Within Boltzmann equation in the hybrid HSE06, LiVRuSi (lithium vanadium ruthenium silicide) in P4/nmm is found to have an off-diagonal share of the lattice thermal conductivity at 300 K in an HSE06 BTE calculation of 1.22 % and a HSE06-BTE average phonon linewidth normalized by frequency at 300 K of 0.67 %.
Al$_2$C$_3$N$_6$ in R$\bar{3}$c was studied in r2SCAN meta-GGA, where its compression modulus equals 113 GPa.